Computed values

With DFT-LDA, we obtain for MnCoPdNi (space group Pmmm) (remark: doubtful) a Fermi-surface average of v_F of 2.208 10⁵ m/s.
With r2SCAN meta-GGA, we obtain for trigonal Br1 Sb1 Sn1 (space group P3m1) a Fermi-surface average of v_F of 3.038 10⁵ m/s.
Calculations on hexagonal close-packed nickel with r2SCAN meta-GGA (remark: doubtful) yield a Fermi-surface average of v_F of 2.201 10⁵ m/s.
Calculations on 1T-TiSe2 (space group P-3m1) (-2% biaxial strain in the (0001) plane) with DFT-LDA yield a Fermi-surface average of v_F of 4.885 10⁵ m/s, a strain energy of 8.234 meV/atom and an avg. in-plane stress (+ = tension) of -3.060 GPa.